{"formula": "InBN2", "sg": "P-6m2", "xc": "rev-vdW-DF2", "D_calc [g/cc]": 3.778, "⟨d_NN⟩ [Å]": 1.870, "a-axis length [Å]": 3.238, "c lattice constant [Å]": 7.436, "average distance from the In site to its 3 nearest neighbors [Å]": 1.870}
{"formula": "Na2GaAlO4", "sg": "P-3m1", "xc": "DFT (PBEsol)", "D_calc [g/cc]": 3.642, "⟨d_NN⟩ [Å]": 2.010, "a-axis length [Å]": 2.967, "c lattice constant [Å]": 12.37, "average distance from the Na site to its 2 nearest neighbors [Å]": 2.092}
{"formula": "HfZrO4", "sg": "Pc", "xc": "DFT (PBEsol)", "D_calc [g/cc]": 8.057, "⟨d_NN⟩ [Å]": 2.074, "a-axis length [Å]": 5.105, "b-axis lattice constant [Å]": 5.186, "c lattice constant [Å]": 5.270, "β (conventional cell) [°]": 99.60}
{"formula": "tetragonal ThPd2Ge2", "sg": "I4/mmm, No. 139", "xc": "DFT (r2SCAN)", "D_calc [g/cc]": 10.36, "⟨d_NN⟩ [Å]": 2.652, "a-axis length [Å]": 4.312, "c lattice constant [Å]": 10.18, "average distance from the Pd site to its 4 nearest neighbors [Å]": 2.525}
{"formula": "LuRh3B2", "sg": "P6/mmm", "xc": "DFT (PBEsol)", "D_calc [g/cc]": 11.04, "⟨d_NN⟩ [Å]": 2.331, "a-axis length [Å]": 5.320, "c lattice constant [Å]": 3.102, "average distance from the Rh site to its 4 nearest neighbors [Å]": 2.183}
{"formula": "tetragonal LuGa3Te4", "sg": "I422, No. 97", "xc": "DFT (r2SCAN)", "D_calc [g/cc]": 6.998, "⟨d_NN⟩ [Å]": 2.894, "a-axis length [Å]": 7.812, "c lattice constant [Å]": 6.956, "average distance from the Lu site to its 14 nearest neighbors [Å]": 3.512}
{"formula": "rock-salt SiC", "sg": "Fm-3m", "experiment": "SiC (4-layer polytype, P63mc): density 3.19 g/cm³ (ceramic, sintered, mixed 4H/6H, powder with 0.22 wt% O)", "xc": "DFT-LDA", "D_calc [g/cc]": 4.145, "⟨d_NN⟩ [Å]": 2.003, "a-axis length [Å]": 4.005, "minimum distance from Si to any other atom [Å]": 2.003}
{"formula": "trigonal YScGaN3", "sg": "P3m1, No. 156", "xc": "DFT (PBEsol)", "D_calc [g/cc]": 5.869, "⟨d_NN⟩ [Å]": 2.237, "a-axis length [Å]": 3.231, "c lattice constant [Å]": 7.686, "average distance from the Ga site to its 6 nearest neighbors [Å]": 2.198}
{"formula": "monoclinic Li3Co2AgO6", "sg": "C2/m, No. 12", "xc": "DFT (PBEsol)", "D_calc [g/cc]": 5.178, "⟨d_NN⟩ [Å]": 1.911, "a-axis length [Å]": 14.24, "b-axis lattice constant [Å]": 2.810, "c lattice constant [Å]": 5.565, "β (conventional cell) [°]": 99.48}
{"formula": "trigonal AuNiSn2", "sg": "P3m1, No. 156", "xc": "DFT (r2SCAN)", "D_calc [g/cc]": 10.40, "⟨d_NN⟩ [Å]": 2.618, "a-axis length [Å]": 4.121, "c lattice constant [Å]": 16.05, "average distance from the Ni site to its 8 nearest neighbors [Å]": 2.623}
{"formula": "cubic Ba2TiSnO6", "sg": "Fm-3m, No. 225", "case": "(001)-plane biaxial strain: +2.4%", "xc": "DFT (PBEsol)", "D_calc [g/cc]": 6.514, "⟨d_NN⟩ [Å]": 2.169, "shortest center-to-vertex distance in the O coordination polyhedron [Å]": 1.938, "distance from oxygen to the furthest atom in its first coordination sphere [Å]": 2.124, "out-of-plane strain ε_⊥ for the (001) orientation [%]": -1.487}
{"formula": "hexagonal ScVTe4", "sg": "P-6m2, No. 187", "xc": "PBE+D3(BJ)", "D_calc [g/cc]": 6.428, "⟨d_NN⟩ [Å]": 2.804, "a-axis length [Å]": 3.609, "c lattice constant [Å]": 13.88, "average distance from the Sc site to its 6 nearest neighbors [Å]": 2.902}
{"formula": "trigonal Rb4RhAuC4", "sg": "P-3m1, No. 164", "xc": "DFT (PBE)", "D_calc [g/cc]": 4.126, "⟨d_NN⟩ [Å]": 2.202, "a-axis length [Å]": 5.524, "c lattice constant [Å]": 10.50, "average distance from the Rh site to its 2 nearest neighbors [Å]": 1.979}
{"formula": "hexagonal manganese telluride (MnTe)", "sg": "P63/mmc, No. 194", "experiment": "MnTe (α, NiAs type, P63/mmc): density 6.14 g/cm³ (from older lattice constants, X-ray lattice constants)", "xc": "DFT (PBEsol)", "remark": "not the ground state", "D_calc [g/cc]": 7.179, "⟨d_NN⟩ [Å]": 2.744, "a-axis length [Å]": 4.024, "c lattice constant [Å]": 12.04, "average distance from the Mn site to its 6 nearest neighbors [Å]": 2.769}
{"formula": "LaAu2", "sg": "P6/mmm", "xc": "DFT (r2SCAN)", "D_calc [g/cc]": 12.13, "⟨d_NN⟩ [Å]": 2.934, "a-axis length [Å]": 4.749, "c lattice constant [Å]": 3.733, "average distance from the Au site to its 3 nearest neighbors [Å]": 2.742}
{"formula": "tetragonal AgCuAu2", "sg": "P4/mmm, No. 123", "xc": "DFT (PBE)", "D_calc [g/cc]": 14.30, "⟨d_NN⟩ [Å]": 2.759, "a-axis length [Å]": 2.936, "c lattice constant [Å]": 7.613, "average distance from the Au site to its 13 nearest neighbors [Å]": 2.904}
{"formula": "orthorhombic NbReP", "sg": "Pnma, No. 62", "xc": "DFT (PBE)", "D_calc [g/cc]": 11.62, "⟨d_NN⟩ [Å]": 2.509, "a-axis length [Å]": 6.250, "b-axis lattice constant [Å]": 3.879, "c lattice constant [Å]": 7.310, "average distance from the Re site to its 12 nearest neighbors [Å]": 2.747}
{"formula": "rhombohedral Ti4TaC5", "sg": "R-3m, No. 166", "xc": "DFT (PBE)", "D_calc [g/cc]": 6.896, "⟨d_NN⟩ [Å]": 2.176, "a-axis length [Å]": 3.093, "c lattice constant [Å]": 37.72, "average distance from the Ta site to its 6 nearest neighbors [Å]": 2.205}
{"formula": "tetragonal WSiC2", "sg": "P-4m2, No. 115", "xc": "DFT (PBE)", "D_calc [g/cc]": 8.204, "⟨d_NN⟩ [Å]": 1.952, "a-axis length [Å]": 3.156, "c lattice constant [Å]": 4.794, "average distance from the W site to its 4 nearest neighbors [Å]": 2.045}
{"formula": "rhombohedral PbGeP2", "sg": "R3m, No. 160", "xc": "rev-vdW-DF2", "D_calc [g/cc]": 5.113, "⟨d_NN⟩ [Å]": 2.426, "a-axis length [Å]": 3.844, "c lattice constant [Å]": 26.02, "average P-site bond length (first coordination sphere) [Å]": 2.404}
{"formula": "V2O3", "sg": "Pnma", "experiment": "V2O3 (rhombohedral, R-3c): density 4.843 g/cm³ (298 K)", "xc": "DFT (PBE)", "D_calc [g/cc]": 5.273, "⟨d_NN⟩ [Å]": 2.010, "a-axis length [Å]": 7.243, "b-axis lattice constant [Å]": 2.728, "c lattice constant [Å]": 9.555, "average distance from the V site to its 7 nearest neighbors [Å]": 2.105}
{"formula": "monoclinic ScGa2N3", "sg": "Cm, No. 8", "xc": "DFT (PBEsol)", "D_calc [g/cc]": 5.093, "⟨d_NN⟩ [Å]": 1.966, "a-axis length [Å]": 11.94, "b-axis lattice constant [Å]": 3.288, "c lattice constant [Å]": 7.750, "β (conventional cell) [°]": 104.0}
{"formula": "ZrSiS4", "sg": "R-3m", "xc": "DFT (r2SCAN)", "D_calc [g/cc]": 3.855, "⟨d_NN⟩ [Å]": 2.450, "a-axis length [Å]": 4.587, "c lattice constant [Å]": 17.55, "average distance from the Si site to its 8 nearest neighbors [Å]": 2.550}
{"formula": "Mo2Zr2C3N", "sg": "R-3m", "xc": "DFT (PBEsol)", "D_calc [g/cc]": 7.811, "⟨d_NN⟩ [Å]": 2.214, "a-axis length [Å]": 3.172, "c lattice constant [Å]": 31.06, "average distance from the Mo site to its 6 nearest neighbors [Å]": 2.189}
{"formula": "monoclinic Ga6PAs5", "sg": "Cm, No. 8", "xc": "DFT (r2SCAN)", "D_calc [g/cc]": 5.111, "⟨d_NN⟩ [Å]": 2.423, "a-axis length [Å]": 17.33, "b-axis lattice constant [Å]": 3.984, "c lattice constant [Å]": 7.969, "β (conventional cell) [°]": 103.3}
{"formula": "tetragonal AgCoSn", "sg": "I4/mmm, No. 139", "xc": "DFT (PBEsol)", "D_calc [g/cc]": 9.696, "⟨d_NN⟩ [Å]": 2.600, "a-axis length [Å]": 3.733, "c lattice constant [Å]": 14.04, "average distance from the Co site to its 9 nearest neighbors [Å]": 2.684}
{"formula": "tetragonal MgZn4Se2Te3", "sg": "I-4m2, No. 119", "xc": "DFT (PBEsol)", "D_calc [g/cc]": 5.194, "⟨d_NN⟩ [Å]": 2.559, "a-axis length [Å]": 4.226, "c lattice constant [Å]": 29.59, "average distance from the Zn site to its 4 nearest neighbors [Å]": 2.583}
{"formula": "rhombohedral MgZnSnSiO6", "sg": "R3, No. 146", "xc": "DFT (PBE)", "D_calc [g/cc]": 5.324, "⟨d_NN⟩ [Å]": 1.894, "a-axis length [Å]": 5.093, "c lattice constant [Å]": 13.85, "average distance from the Sn site to its 6 nearest neighbors [Å]": 2.091}
{"formula": "Al2PSb", "sg": "Cm", "xc": "DFT-LDA", "D_calc [g/cc]": 4.507, "⟨d_NN⟩ [Å]": 2.496, "a-axis length [Å]": 5.819, "b-axis lattice constant [Å]": 5.080, "c lattice constant [Å]": 5.842, "β (conventional cell) [°]": 118.1}
{"formula": "zinc blende cadmium oxide", "experiment": "CdO (rock-salt, Fm-3m): density 8.15 g/cm³", "xc": "DFT (PBEsol)", "D_calc [g/cc]": 6.531, "⟨d_NN⟩ [Å]": 2.197, "a-axis length [Å]": 5.074, "average distance from the Cd site to its 4 nearest neighbors [Å]": 2.197}
{"formula": "hexagonal ZrSiC2", "sg": "P63mc, No. 186", "xc": "DFT-LDA", "D_calc [g/cc]": 4.608, "⟨d_NN⟩ [Å]": 1.937, "a-axis length [Å]": 3.331, "c lattice constant [Å]": 10.75, "average distance from the Zr site to its 4 nearest neighbors [Å]": 2.121}
{"formula": "WTe2", "sg": "Pa-3", "experiment": "WTe2 (orthorhombic, Pmn21): density 9.43 g/cm³ (298 K)", "xc": "rVV10", "D_calc [g/cc]": 9.398, "⟨d_NN⟩ [Å]": 2.783, "a-axis length [Å]": 6.770, "minimum distance from W to any other atom [Å]": 2.783}